crystal  space group  case  functional  remark  result  experiment
ordered Na0.25Li1.75O  P-43m  Cd substituting for Na, 1 in 4  DFT (PBEsol)  -  total spin moment m_s of the cell 0.978 μ_B; maximum site-projected spin moment 0.124 μ_B  -
Pt2Si  Fmmm  under +1.2% of biaxial strain in the (110) plane  DFT (PBE)  doubtful  average DOS within approximately ±0.4 eV of the Fermi level 0.280 states/eV per atom  -
NiCoFe  Imm2  -  DFT (PBE)  doubtful: it includes the strain energy of another functional's geometry  formation energy from the elements 0.0 eV atom⁻¹  -
Zr3HfSi4S4  I4mm  neutral Zr monovacancy (site 2 of 2), 24-atom cell, from the pure elements  PET-MAD-S 1.6 (machine-learned potential)  -  E_f 4.5 eV  -
FeSe  -  As substituting for Se in a sheet, 25% As  DFT (PBE)  -  geometric thickness (center to center of the outermost atoms) 2.889 angstrom; average distance from the impurity site to the 4 nearest atoms 2.326 angstrom  -
rock salt ZrN  Fm-3m  -  r2SCAN meta-GGA  -  average DOS within approximately ±0.2 eV of the Fermi level 0.327 states/eV per atom; average Fermi velocity 10.38 10⁵ m/s  -
TiO2  P3221  (10-11) facet, 7.8 Å film  DFT-LDA  -  ionization energy 8.4 eV  TiO2 (anatase, I41/amd): ionisation energy 7.3 eV (valence band maximum relative to vacuum)
Al2YN3  P-3m1  (10-10) facet, 10.8 Å film  DFT (PBE)  -  mean nearest-neighbour distance 1.963 angstrom; z_max − z_min of the slab's atomic positions 9.398 angstrom; shortest interatomic contact 1.817 angstrom  -
manganite (HMnO2)  -  Zn substituting for Mn, 25% Zn  HSE06 hybrid DFT  not the ground state; doubtful  theoretical largest energy gap near the Fermi level 0.704 eV  -
AlBN2  R3m  (11-20) facet, 8.5 Å film  DFT (PBEsol)  -  ionization energy 5.1 eV  -
Cd2Sn2AsP3  C2  -  DFT (PBE)  -  average bond length from As to its 4 closest atoms 2.660 angstrom; average bond length from P to its 4 closest atoms 2.577 angstrom  -
zinc-blende SiGe  F-43m  -  MS2  -  theoretical electronic band gap 1.0 eV  Si0.5Ge0.5 (alloy, amorphous): optical gap 1.45 eV (film, hydrogenated a-Si,Ge:H, about 50 at.% Ge, glow discharge, Tauc plot)
D022 Al3V  I4/mmm  -  r2SCAN meta-GGA  -  average Fermi velocity 2.245 10⁵ m/s  -
SrCaTi2O6  I-42m  -  DFT (PBEsol)  -  theoretical electronic band gap 2.2 eV  -
CuCoAl2  P4/mmm  (110) surface, 4.0 Å film  RPBE  doubtful: it includes the strain energy of another functional's geometry  E_surf 1.4 J/m²  -
In6Cd6ZnMg3  P1  -  PET-OMat-S (machine-learned potential)  -  frequency of the highest optical mode at Γ in the computed cell 172.5 1/cm  -
Mo2WGe6  C222  neutral W monovacancy, 36-atom cell  DFT (PBE)  -  mean radial displacement of the defect's first coordination shell (positive outward) -0.064 angstrom; displacement d_max of the most displaced host atom 0.118 angstrom  -
Li2AgSn  Fm-3m  neutral Ag vacancy, 32-atom cell  PBEsol+D3(BJ)  -  average DOS within approximately ±0.4 eV of the Fermi level 0.318 states/eV per atom  -
Ga2AlIn9As12  Cm  -  PBE+D3(BJ)  -  mean atomic volume 27 Å^3/atom  -
PtPI  P3m1  ultrathin sheet, 2 layers  PW91  doubtful  E_vac − E_F 4.1 eV  -
Zr2GeSiO8  I-4  neutral Zr vacancy (site 2 of 2), 24-atom cell, from the pure elements  SevenNet-l3i5 (machine-learned potential)  -  E_f 16.0 eV  -
Al5As4Sb  R3m  (11-20) surface, 8.2 Å film  HSE06 hybrid DFT  -  CBM depth below vacuum 4.1 eV  -
TlF-I  P4/nmm  ultrathin sheet, 1 layer  rev-vdW-DF2  -  hole conductivity effective mass (directional harmonic mean) 1.055 m_0  -
ordered AlP0.5As0.5  R3m  (11-20) facet, 5.9 Å film  r2SCAN meta-GGA  -  CBM depth below vacuum 5.1 eV  -
ZrCoP2  P4/nmm  (100) facet, 5.4 Å film  DFT (PBE)  -  mean nearest-neighbour distance 2.373 angstrom; z_max − z_min of the slab's atomic positions 3.723 angstrom; shortest interatomic contact 2.151 angstrom  -
ordered Sn0.5Si2.5N4  Pm  -  AM05  doubtful: it includes the strain energy of another functional's geometry  formation energy from the elements -0.8 eV atom⁻¹  -
AlGaNAs  P3m1  neutral N monovacancy, 36-atom cell, from the pure elements  DFT (PBEsol)  -  E_f 1.3 eV  -
HfSe2  P63/mmc  ultrathin sheet, 2 layers  PBE+D3(BJ)  -  mean nearest-neighbour distance 2.691 angstrom; geometric thickness (center to center of the outermost atoms) 9.808 angstrom; average spacing between neighboring layers 6.436 angstrom  -
Zn3V  Pm-3m  (111) facet, 6.5 Å film  AM05  -  average DOS within approximately ±0.2 eV of the Fermi level 1.343 states/eV per atom  -
Ga2In2SSe3  P3m1  -  PBE+D3(BJ)  -  formation energy from the elements -0.5 eV atom⁻¹  -
Al2BaSi2  Pnma  -  MACE-MPA-0 (machine-learned potential)  -  formation energy from the elements -0.3 eV atom⁻¹  -
FeNbSb  F-43m  neutral Sb monovacancy, 24-atom cell, from the pure elements  DFT (PBE)  doubtful: it includes the strain energy of another functional's geometry  E_f 5.2 eV  -